Simulation summary

| crystal | functional | remark | result |
|---|---|---|---|
| GaN, doped with 10^19 cm⁻³ Mg, grown at 1250 °C with anion share 0.9 and 10^−2 bar of hydrogen, annealed at 800 °C | r2SCAN | hydrogen from H2 or its compound with the anion, whichever gives it the lower chemical potential | position of the Fermi level at 300 K 0.124 eV; acceptor binding energy 0.218 eV |
| GeO$_{2}$ grown at 1000 °C (anion share 1) with Ga at a doping level of 10^16.3 cm⁻³ | r2SCAN | - | position of the Fermi level at 300 K 0.200 eV; chemical-potential supersaturation -1.94 eV |